DFT results

calcium palladium silicide Ca2Pd2Si (Fdd2), neutral antisite Pd on the Ca sublattice (Pd_Ca), pure-element reservoirs, 30-atom supercell by MS1 (remark: doubtful: it includes the strain energy of another functional's geometry) → E_f 1.14 eV
Ta-Al compound Ta5Al3 (Fmmm), neutral interstitial B atom (B_i), in the aluminum-rich limit, using a cell of 32 atoms by SCAN (remark: doubtful: it includes the strain energy of another functional's geometry) → E_f 0.13 eV
Nb3MoS7Se (R3m), neutral S-site vacancy (V_S) (site 4 of 7), pure-element reservoirs, 36-atom supercell by HSE06 (remark: doubtful: it includes the strain energy of another functional's geometry) → E_f 1.93 eV
Lu-Fe-Al compound LuFe4Al8 (I4/mmm), neutral antisite Al on the Fe sublattice (Al_Fe), pure-element reservoirs, 26-atom supercell by vdW-DF-C09 (remark: doubtful: it includes the strain energy of another functional's geometry) → E_f 0.66 eV
lanthanum copper oxide LaCu7O12 (Im-3), neutral Cu-site vacancy (V_Cu) (6-fold site), pure-element reservoirs, 40-atom supercell by r²SCAN+D3(BJ) → E_f 4.08 eV
double perovskite Ba2CoReO6, neutral Co-site vacancy (V_Co), pure-element reservoirs, 40-atom supercell by r2SCAN (remark: not the ground state) → E_f 0.68 eV
Co-Pt compound Co2Pt (Pnma), neutral Co-site vacancy (V_Co) (site 2 of 2), in the cobalt-rich limit, using a cell of 24 atoms by r²SCAN+rVV10 (remark: doubtful: it includes the strain energy of another functional's geometry) → E_f 1.51 eV
Hf2Sn2S7Se (Pm), neutral S-site vacancy (V_S) (site 6 of 7), pure-element reservoirs, 24-atom supercell by PBEsol (remark: doubtful: it includes the strain energy of another functional's geometry) → E_f 1.69 eV
rubidium potassium lanthanum iodide RbK2LaI6 (R3), neutral K-site vacancy (V_K) (site 2 of 2), pure-element reservoirs, 30-atom supercell by SCAN+rVV10 (remark: doubtful: it includes the strain energy of another functional's geometry) → E_f 4.74 eV
Nb-Fe-Sn compound Nb6FeSn2 (P31m), neutral Nb-site vacancy (V_Nb) (13-fold site), pure-element reservoirs, 27-atom supercell by r2SCAN → E_f 1.95 eV
Ag-Ga-Al compound AgGaAl5 (P4/mmm), neutral Ga-site vacancy (V_Ga), pure-element reservoirs, 28-atom supercell by rMS-RPBEl (remark: doubtful) → E_f 0.95 eV
manganese zinc carbide Mn2ZnC (P63/mmc), neutral Mn-site vacancy (V_Mn), pure-element reservoirs, 32-atom supercell by r2SCAN → E_f 2.48 eV